With DFT-r2SCAN, we obtain for the (100) surface of CoBe (space group Pm-3m) a surface energy γ of 2.35 J/m2.